First-principles data

alpha-Sn (Fd-3m), (001) surface, 5.0 Å film, hydrogen-capped
functional: revPBE
electron affinity (EA): 3.78 eV